Simulation summary

Within r2SCAN meta-GGA, MgIn5Ga (P4/mmm) is found to have an enthalpy of formation of -0.01 eV atom⁻¹.
KSrScSi2O7 (P2_1/c) was studied in r2SCAN meta-GGA, where its enthalpy of formation equals -3.23 eV atom⁻¹.
Ce3O3S2 (Pnma) was studied in r2SCAN meta-GGA, where its enthalpy of formation equals -3.27 eV atom⁻¹.
Within r2SCAN meta-GGA, Na2NdHoO4 (I-4m2) is found to have an enthalpy of formation of -2.97 eV atom⁻¹.
Within r2SCAN meta-GGA, CdRhIO6 (P-31c) is found to have an enthalpy of formation of -0.77 eV atom⁻¹.
Cr5Mn (Cmmm) was studied in r2SCAN meta-GGA, where its enthalpy of formation equals 0.03 eV atom⁻¹.
K2PdPo2 (Immm) was studied in r2SCAN+rVV10, where its enthalpy of formation equals -0.75 eV atom⁻¹.
Within r2SCAN meta-GGA, Ce2CmO6 (P-3m1) is found to have an enthalpy of formation of -3.48 eV atom⁻¹.
Within r2SCAN meta-GGA, L12 Mn3Ir is found to have an enthalpy of formation of -0.36 eV atom⁻¹.
Within r2SCAN+U, LuVF6 (C2/m) is found to have an enthalpy of formation of -3.76 eV atom⁻¹.
NaLi2SbCl6 (R3) was studied in r2SCAN meta-GGA, where its enthalpy of formation equals -1.64 eV atom⁻¹.
Within r2SCAN+rVV10, CeMgCl6 (C2/m) is found to have an enthalpy of formation of -2.22 eV atom⁻¹.